Calculated properties

* Co1 Fe3 Mn1 (110) surface (#44), 6.0 Å film: PBEsol+DMFT largest lasting moment of a d shell in the paramagnet 2.076 μB, largest instantaneous moment of a d shell 2.832 μB, mass enhancement of the quasiparticles 2.801
* Au1 Pd1 (#51): PBEsol+DMFT largest lasting moment of a d shell in the paramagnet 0.023 μB, largest instantaneous moment of a d shell 0.630 μB
* Ga8 N3 P3 Sb2 (#8), Fe replacing Ga (site 3 of 8), 12.5% Fe: PBEsol+DMFT largest lasting moment of a d shell in the paramagnet 3.057 μB, largest instantaneous moment of a d shell 3.170 μB
* Co2 Hf1 Si2 (#139): PBEsol+DMFT largest lasting moment of a d shell in the paramagnet 0.121 μB, largest instantaneous moment of a d shell 1.348 μB
* C3 Cr2 Ti2 (001) surface (#12), 14.4 Å film: PBEsol+DMFT (remark: doubtful: the result may owe much to the strain of another method's geometry) largest lasting moment of a d shell in the paramagnet 1.494 μB, largest instantaneous moment of a d shell 2.354 μB
* As1 Ca1 Fe1 P1 Rh1 (#5): PBEsol+DMFT largest lasting moment of a d shell in the paramagnet 0.555 μB, largest instantaneous moment of a d shell 1.810 μB, mass enhancement of the quasiparticles 1.460
* Ir3 Pt3 V2 (#187), Fe replacing vanadium (site 2 of 2), 1 in 6: PBEsol+DMFT largest lasting moment of a d shell in the paramagnet 2.659 μB, largest instantaneous moment of a d shell 2.860 μB
* Ni4 Pd2 Pt1 (#160), Cu replacing Ni (next to 6 Ni, 3 Pd and 3 Pt), 25% Cu: PBEsol+DMFT largest lasting moment of a d shell in the paramagnet 0.697 μB, largest instantaneous moment of a d shell 1.067 μB